Relaxed structures from a DFT study of interstitial Ni at the P core of the 90° Shockley partial in GaP (F-43m)

They can include metastable forms and reference structures, such as a clean host or a free molecule. Learned potentials proposed many of the starting structures, and made any amorphous part.

The defect in the dipole's cell (Ga288NiP288, charge -3, net moment 1 μB), relaxed in r2SCAN:
577
Lattice="18.8726 -18.9398 0.0166 21.1277 18.9398 -0.0294 0 0 15.4207" pbc="T T T"
P 19.661 -16.175 0.036
Ga 21.858 -15.374 0.029
P 15.079 -13.017 0.021
P 21.759 -13.01 0.018
Ga 17.307 -12.225 0.021
Ga 23.952 -12.182 0.007
P 10.557 -9.866 0.021
P 17.277 -9.856 0.015
P 23.927 -9.833 0.004
Ga 19.507 -9.069 0.012
P 19.541 -6.705 0.011
P 26.165 -6.708 0
Ga 8.264 -5.879 0.021
Ga 15.094 -5.901 0.006
Ga 21.771 -5.911 0.006
Ga 28.388 -5.948 0.013
P 28.455 -3.589 0.006
P 8.176 -3.517 0.021
P 15.217 -3.54 0.001
P 21.887 -3.549 0.005
Ga 3.667 -2.759 0.03
Ga 17.486 -2.754 0.006
Ga 24.123 -2.754 -0.001
P 17.818 -0.404 0.007
P 36.794 -0.422 -0.005
Ga 20.052 0.404 -0.003
P 34.106 2.698 0.014
P 20.325 2.762 0
P 13.81 2.89 -0.006
Ga 16.001 3.616 0
Ga 22.571 3.558 -0.002
Ga 36.319 3.552 0.009
P 29.438 5.835 -0.009
P 22.68 5.922 -0.003
P 16.072 5.957 -0.001
Ga 18.278 6.731 -0.002
Ga 24.925 6.699 0.001
Ga 31.681 6.672 -0.008
P 11.669 9.059 -0.015
P 18.295 9.082 0
P 24.955 9.069 -0.002
Ga 13.883 9.818 0.001
Ga 20.507 9.869 -0.002
Ga 27.192 9.861 0.005
P 13.86 12.154 0.021
P 20.469 12.226 0
P 27.165 12.232 -0.004
Ga 16.057 12.952 -0.012
Ga 22.683 13.017 -0.002
P 22.582 15.375 -0.001
Ga 18.142 16.149 -0.009
P 3.347 -0.401 0.099
Ga 1.114 0.403 0.065
Ga 7.599 0.392 0.057
Ga 30.696 -2.904 0.155
Ga 13.379 0.593 0.238
P 31.357 -0.638 0.684
Ga 11.16 0.589 1.301
P 33.362 -0.617 1.705
P 11.767 -3.429 1.794
P 10.552 2.834 1.83
P 18.433 -13.012 1.948
P 25.047 -12.978 1.92
Ga 13.911 -12.262 1.946
Ga 20.649 -12.222 1.943
P 13.908 -9.87 1.939
P 20.616 -9.861 1.937
P 27.219 -9.856 1.916
Ga 16.151 -9.072 1.944
Ga 22.83 -9.061 1.934
Ga 29.439 -9.126 1.927
P 29.429 -6.798 1.934
P 16.19 -6.697 1.946
P 22.86 -6.704 1.931
P 9.449 -6.636 1.942
Ga 18.437 -5.913 1.939
Ga 25.081 -5.919 1.926
Ga 11.706 -5.818 1.879
P 25.18 -3.561 1.92
P 18.561 -3.548 1.942
Ga 33.78 -2.936 1.936
Ga 27.41 -2.797 1.932
Ga 14.116 -2.697 1.909
Ga 20.812 -2.747 1.93
P 21.129 -0.394 1.918
P 27.702 -0.439 1.858
Ga 23.405 0.398 1.882
Ga 37.782 0.402 1.939
P 4.084 2.763 1.938
P 17.035 2.765 1.928
P 23.698 2.755 1.907
Ga 32.842 3.412 1.919
Ga 25.995 3.503 1.911
Ga 6.248 3.615 1.9
Ga 19.251 3.561 1.931
Ga 12.714 3.676 1.899
P 32.797 5.829 1.917
P 19.357 5.924 1.928
P 26.058 5.886 1.914
P 12.765 6.001 1.922
Ga 8.372 6.748 1.877
Ga 14.98 6.725 1.927
Ga 21.582 6.715 1.928
Ga 28.32 6.652 1.933
P 14.985 9.063 1.934
P 21.613 9.079 1.929
P 28.337 9.053 1.924
Ga 17.187 9.856 1.931
Ga 23.841 9.869 1.928
P 17.148 12.205 1.936
P 23.814 12.235 1.929
Ga 19.345 13.005 1.928
Ga 26.043 13.04 1.93
P 19.241 15.36 1.927
Ga 21.431 16.167 1.923
P 21.139 18.53 1.934
P 16.338 -16.175 1.96
Ga 18.548 -15.373 1.96
Ga 9.44 -9.036 1.951
Ga 31.644 -6.089 1.997
P 4.833 -3.534 1.964
Ga 7.062 -2.686 1.991
P 14.626 -0.382 1.98
Ga 4.476 0.408 2.007
Ga 16.821 0.4 1.955
P 30.491 2.663 1.974
P 31.63 -3.779 2.077
P 6.757 -0.329 2.115
Ga 29.918 0.353 2.198
P 11.312 -0.35 3.526
Ga 26.119 -9.096 3.849
P 12.809 -6.636 3.838
P 21.888 -3.554 3.849
Ga 24.121 -2.757 3.848
Ga 10.752 -2.643 3.775
P 24.414 -0.406 3.829
P 36.63 -0.416 3.801
Ga 26.679 0.331 3.845
Ga 34.324 0.357 3.8
P 34.049 2.72 3.839
P 13.739 2.769 3.816
P 20.344 2.761 3.849
P 7.288 2.888 3.847
Ga 22.596 3.55 3.841
Ga 36.29 3.536 3.842
Ga 15.946 3.552 3.849
Ga 9.482 3.661 3.776
P 22.698 5.92 3.846
P 9.47 5.997 3.797
Ga 24.946 6.7 3.845
Ga 11.674 6.751 3.848
P 24.979 9.08 3.847
P 27.223 12.279 3.848
Ga 18.118 16.167 3.849
P 19.659 -16.177 3.886
Ga 21.86 -15.378 3.882
P 15.067 -13.031 3.872
P 21.75 -13.02 3.87
Ga 17.298 -12.236 3.872
Ga 23.952 -12.223 3.861
P 10.558 -9.873 3.872
P 17.275 -9.867 3.867
P 23.911 -9.871 3.859
Ga 19.505 -9.077 3.864
Ga 12.79 -9.033 3.859
P 26.118 -6.759 3.854
P 19.543 -6.714 3.86
Ga 28.334 -6.038 3.858
Ga 15.074 -5.875 3.87
Ga 21.77 -5.912 3.856
Ga 8.338 -5.779 3.877
P 28.351 -3.725 3.853
P 34.831 -3.612 3.908
P 15.169 -3.504 3.878
P 8.36 -3.364 3.883
Ga 3.636 -2.766 3.879
Ga 17.46 -2.739 3.866
P 3.312 -0.406 3.882
P 17.807 -0.39 3.915
Ga 1.079 0.398 3.876
Ga 13.521 0.389 3.889
Ga 20.061 0.402 3.866
P 27.08 2.7 3.857
Ga 29.404 3.454 3.918
P 16.042 5.913 3.857
P 29.427 5.852 3.885
Ga 18.255 6.705 3.855
Ga 31.68 6.663 3.852
P 11.666 9.079 3.85
P 18.279 9.064 3.86
Ga 13.89 9.804 3.874
Ga 20.492 9.86 3.855
Ga 27.223 9.886 3.85
P 13.871 12.127 3.903
P 20.453 12.22 3.858
Ga 16.043 12.978 3.872
Ga 22.667 13.011 3.853
P 22.556 15.37 3.853
Ga 30.521 -2.921 3.968
Ga 7.742 0.584 4.112
P 30.077 -0.657 4.254
Ga 9.956 0.582 5.174
P 27.821 -0.53 5.675
P 10.526 2.828 5.687
Ga 8.373 6.738 5.739
P 16.303 -16.181 5.804
Ga 18.523 -15.388 5.806
P 18.421 -13.023 5.802
P 25.042 -12.981 5.801
Ga 13.94 -12.229 5.801
Ga 20.638 -12.234 5.798
P 20.604 -9.871 5.793
P 27.218 -9.862 5.774
P 13.922 -9.849 5.784
Ga 16.162 -9.066 5.792
Ga 22.817 -9.073 5.784
Ga 29.434 -9.109 5.792
Ga 9.441 -9.042 5.801
P 29.42 -6.784 5.795
P 16.2 -6.699 5.785
P 22.84 -6.719 5.785
P 9.449 -6.642 5.802
Ga 31.63 -6.034 5.833
Ga 18.444 -5.917 5.786
Ga 25.058 -5.939 5.781
Ga 11.703 -5.822 5.785
P 4.808 -3.56 5.793
P 18.568 -3.556 5.78
P 25.138 -3.592 5.777
P 11.755 -3.429 5.783
Ga 20.816 -2.756 5.777
Ga 27.347 -2.812 5.759
Ga 33.696 -2.784 5.82
Ga 7.023 -2.701 5.791
Ga 14.075 -2.677 5.827
P 21.126 -0.404 5.78
P 33.44 -0.427 5.778
Ga 4.307 0.397 5.834
Ga 16.667 0.406 5.836
Ga 23.363 0.399 5.762
Ga 37.71 0.389 5.767
P 30.663 2.69 5.834
P 4.073 2.765 5.796
P 17.014 2.759 5.781
P 23.68 2.757 5.774
Ga 19.243 3.547 5.771
Ga 25.964 3.525 5.771
Ga 32.907 3.511 5.805
Ga 6.248 3.612 5.795
Ga 12.726 3.586 5.752
P 12.754 5.939 5.764
P 19.354 5.913 5.778
P 26.048 5.902 5.779
P 32.839 5.893 5.78
Ga 14.963 6.707 5.789
Ga 21.581 6.705 5.772
Ga 28.307 6.676 5.803
P 14.977 9.052 5.807
P 21.611 9.069 5.776
P 28.332 9.068 5.785
Ga 17.179 9.854 5.789
Ga 23.839 9.857 5.773
P 17.14 12.205 5.801
P 23.806 12.222 5.774
Ga 19.335 13.019 5.784
Ga 26.032 13.02 5.77
P 19.228 15.378 5.786
Ga 21.422 16.178 5.779
P 21.12 18.54 5.767
P 31.585 -3.719 5.871
P 6.493 -0.385 5.864
P 14.373 -0.324 5.946
Ga 31.185 0.365 5.963
P 9.801 -0.373 7.378
Ga 10.402 -2.668 7.622
Ga 26.698 0.314 7.569
Ga 9.497 3.635 7.63
P 19.646 -16.18 7.735
Ga 21.846 -15.382 7.733
P 15.075 -13.019 7.731
P 21.748 -13.021 7.726
Ga 17.301 -12.228 7.731
Ga 23.941 -12.197 7.716
P 10.557 -9.873 7.732
P 17.273 -9.859 7.725
P 23.908 -9.853 7.714
Ga 12.798 -9.059 7.715
Ga 19.502 -9.074 7.721
Ga 26.121 -9.087 7.701
P 12.836 -6.677 7.692
P 19.533 -6.711 7.72
P 26.123 -6.75 7.708
Ga 28.334 -6.001 7.718
Ga 8.265 -5.881 7.729
Ga 15.094 -5.903 7.715
Ga 21.761 -5.918 7.714
P 28.345 -3.681 7.695
P 21.869 -3.559 7.713
P 34.793 -3.584 7.748
P 8.178 -3.519 7.73
P 15.218 -3.542 7.71
Ga 3.661 -2.757 7.732
Ga 17.488 -2.757 7.713
Ga 24.098 -2.76 7.698
P 17.817 -0.408 7.711
P 24.404 -0.413 7.684
P 36.7 -0.407 7.72
Ga 1.073 0.395 7.742
Ga 20.049 0.4 7.696
P 27.068 2.685 7.689
P 34.079 2.714 7.72
P 7.339 2.777 7.701
P 20.321 2.757 7.701
P 13.812 2.891 7.705
Ga 29.395 3.395 7.743
Ga 36.292 3.547 7.714
Ga 16.003 3.613 7.711
Ga 22.564 3.552 7.69
P 29.431 5.821 7.72
P 22.682 5.917 7.703
P 9.466 5.975 7.662
P 16.074 5.955 7.714
Ga 11.675 6.728 7.688
Ga 18.279 6.729 7.706
Ga 24.926 6.698 7.701
Ga 31.678 6.661 7.714
P 11.668 9.063 7.696
P 18.296 9.081 7.711
P 24.956 9.068 7.705
Ga 13.873 9.846 7.731
Ga 20.506 9.872 7.704
Ga 27.194 9.858 7.71
P 20.466 12.23 7.705
P 27.167 12.23 7.705
Ga 16.022 13.011 7.719
Ga 22.679 13.02 7.702
P 22.575 15.379 7.7
Ga 18.094 16.175 7.713
Ga 30.523 -2.894 7.787
P 3.32 -0.402 7.79
Ga 34.421 0.327 7.795
Ga 7.601 0.392 7.766
P 13.836 12.187 7.766
Ga 13.382 0.593 7.947
P 30.943 -0.671 7.971
Ga 11.162 0.59 9.011
P 11.768 -3.431 9.505
P 10.554 2.835 9.541
P 25.046 -12.979 9.629
P 20.608 -9.868 9.648
P 27.222 -9.853 9.625
Ga 22.821 -9.073 9.645
Ga 29.444 -9.115 9.637
P 29.431 -6.788 9.638
P 22.841 -6.719 9.643
Ga 25.058 -5.944 9.635
Ga 11.707 -5.819 9.589
P 25.127 -3.593 9.63
Ga 20.802 -2.752 9.642
Ga 27.344 -2.846 9.617
Ga 14.117 -2.698 9.618
P 27.579 -0.5 9.576
P 21.081 -0.397 9.644
Ga 23.334 0.396 9.605
Ga 37.787 0.397 9.633
P 4.079 2.763 9.643
P 17.037 2.76 9.637
P 23.651 2.753 9.618
Ga 25.928 3.517 9.595
Ga 6.245 3.614 9.607
Ga 19.252 3.557 9.636
Ga 12.716 3.678 9.611
P 32.822 5.849 9.636
P 19.36 5.919 9.634
P 26.044 5.896 9.627
P 12.765 6.004 9.634
Ga 14.98 6.731 9.639
Ga 21.582 6.715 9.631
Ga 28.309 6.662 9.635
Ga 8.373 6.751 9.587
P 14.984 9.072 9.649
P 21.614 9.079 9.633
P 28.334 9.059 9.637
Ga 17.186 9.865 9.636
Ga 23.841 9.872 9.632
P 17.145 12.214 9.634
P 23.814 12.238 9.632
Ga 19.342 13.014 9.632
Ga 26.042 13.042 9.635
P 19.239 15.366 9.625
Ga 21.428 16.169 9.624
P 21.145 18.531 9.63
P 16.33 -16.176 9.662
Ga 18.537 -15.378 9.663
P 18.432 -13.015 9.656
Ga 13.926 -12.246 9.661
Ga 20.645 -12.228 9.652
P 13.915 -9.858 9.65
Ga 16.156 -9.066 9.655
Ga 9.441 -9.038 9.661
P 16.19 -6.694 9.657
P 9.449 -6.637 9.652
Ga 31.612 -5.953 9.722
Ga 18.436 -5.914 9.65
P 18.554 -3.551 9.655
P 4.831 -3.531 9.666
Ga 7.061 -2.685 9.697
Ga 33.719 -2.7 9.676
P 14.627 -0.383 9.69
P 33.316 -0.409 9.701
Ga 29.8 0.27 9.658
Ga 4.463 0.407 9.701
Ga 16.823 0.396 9.664
P 30.571 2.683 9.699
Ga 32.892 3.436 9.656
P 31.559 -3.617 9.773
P 6.749 -0.328 9.818
P 11.313 -0.35 11.236
P 28.319 -3.743 11.549
Ga 10.752 -2.643 11.484
P 24.363 -0.409 11.55
Ga 26.596 0.358 11.48
Ga 34.566 0.362 11.454
P 26.993 2.719 11.547
P 13.741 2.768 11.526
Ga 29.272 3.538 11.519
Ga 9.481 3.664 11.486
P 9.472 6.003 11.508
P 19.657 -16.176 11.591
Ga 21.858 -15.379 11.59
P 15.09 -13.015 11.584
P 21.751 -13.02 11.58
Ga 17.312 -12.224 11.584
Ga 23.953 -12.224 11.57
P 10.558 -9.871 11.587
P 17.282 -9.859 11.578
P 23.912 -9.873 11.569
Ga 19.509 -9.073 11.576
Ga 26.121 -9.1 11.557
Ga 12.792 -9.03 11.57
P 26.117 -6.764 11.563
P 19.542 -6.711 11.574
P 12.808 -6.635 11.55
Ga 28.339 -6.058 11.562
Ga 15.074 -5.875 11.582
Ga 21.767 -5.915 11.569
Ga 8.337 -5.776 11.586
P 21.877 -3.556 11.568
P 34.846 -3.595 11.559
P 15.167 -3.504 11.591
P 8.359 -3.362 11.592
Ga 3.64 -2.765 11.584
Ga 24.107 -2.766 11.559
Ga 17.457 -2.741 11.581
P 3.322 -0.405 11.586
P 17.793 -0.391 11.636
P 36.811 -0.407 11.592
Ga 1.094 0.401 11.573
Ga 13.522 0.389 11.6
Ga 20.039 0.404 11.593
Ni 30.28 1.432 11.594
P 34.113 2.724 11.572
P 20.33 2.761 11.565
P 7.286 2.891 11.556
Ga 15.949 3.548 11.558
Ga 22.575 3.559 11.554
Ga 36.317 3.555 11.561
P 16.046 5.908 11.562
P 22.69 5.927 11.558
P 29.428 5.881 11.604
Ga 18.258 6.702 11.56
Ga 24.935 6.714 11.552
Ga 31.706 6.665 11.564
Ga 11.676 6.759 11.559
P 11.669 9.09 11.561
P 18.285 9.059 11.558
P 24.974 9.09 11.557
Ga 13.884 9.841 11.575
Ga 20.496 9.859 11.56
Ga 27.218 9.895 11.56
P 13.865 12.176 11.593
P 20.459 12.217 11.558
P 27.22 12.286 11.557
Ga 16.05 13.002 11.564
Ga 22.671 13.012 11.558
P 22.562 15.37 11.554
Ga 18.144 16.174 11.56
Ga 30.435 -2.845 11.716
Ga 7.736 0.585 11.817
P 29.865 -0.567 12.437
Ga 9.952 0.582 12.881
P 27.779 -0.594 13.277
P 33.572 -0.457 13.408
P 10.524 2.828 13.396
P 16.335 -16.175 13.527
Ga 18.544 -15.378 13.524
P 18.434 -13.014 13.515
P 25.046 -12.976 13.511
Ga 13.951 -12.223 13.507
Ga 20.648 -12.227 13.51
P 20.611 -9.866 13.505
P 27.226 -9.852 13.486
P 13.926 -9.844 13.495
Ga 16.165 -9.062 13.503
Ga 22.824 -9.071 13.496
Ga 29.442 -9.098 13.506
Ga 9.44 -9.036 13.512
P 29.438 -6.765 13.507
P 16.201 -6.696 13.497
P 22.845 -6.718 13.498
P 9.447 -6.638 13.513
Ga 25.064 -5.953 13.493
Ga 31.644 -6.001 13.534
Ga 18.445 -5.914 13.5
Ga 11.702 -5.82 13.496
P 4.807 -3.557 13.504
P 18.568 -3.554 13.497
P 25.129 -3.604 13.495
P 11.753 -3.428 13.494
Ga 27.345 -2.901 13.474
Ga 20.815 -2.754 13.497
Ga 33.77 -2.814 13.484
Ga 7.022 -2.7 13.501
Ga 14.073 -2.677 13.54
P 21.122 -0.401 13.504
Ga 4.307 0.399 13.546
Ga 23.354 0.409 13.485
Ga 37.855 0.409 13.498
P 4.072 2.768 13.507
P 17.014 2.759 13.495
P 23.658 2.765 13.489
Ga 25.925 3.547 13.477
Ga 32.961 3.51 13.498
Ga 6.248 3.616 13.506
Ga 12.725 3.584 13.461
Ga 19.242 3.551 13.49
P 12.754 5.939 13.472
P 19.353 5.916 13.49
P 26.037 5.917 13.487
P 32.852 5.894 13.496
Ga 8.377 6.745 13.451
Ga 14.964 6.705 13.488
Ga 21.578 6.708 13.486
Ga 28.294 6.694 13.518
P 14.981 9.05 13.494
P 21.61 9.072 13.488
P 28.328 9.08 13.495
Ga 17.187 9.843 13.486
Ga 23.837 9.86 13.486
P 17.158 12.19 13.481
P 23.805 12.224 13.485
Ga 19.353 13.006 13.49
Ga 26.031 13.023 13.481
P 19.258 15.362 13.485
Ga 21.448 16.173 13.491
P 21.217 18.541 13.507
P 31.616 -3.663 13.567
P 6.493 -0.383 13.574
Ga 16.661 0.407 13.555
P 30.764 2.592 13.55
P 14.369 -0.324 13.66
Ga 31.422 0.322 13.932
P 9.799 -0.373 15.087
Ga 10.4 -2.667 15.333
Ga 34.571 0.34 15.34
Ga 26.806 0.367 15.306
Ga 9.496 3.633 15.339
Ga 12.798 -9.057 15.425
Ga 26.144 -9.059 15.413
P 12.836 -6.675 15.404
P 34.855 -3.648 15.408
P 24.499 -0.406 15.353
P 27.101 2.721 15.359
P 7.338 2.777 15.412
Ga 29.434 3.422 15.395
P 9.465 5.974 15.372
Ga 11.675 6.724 15.397
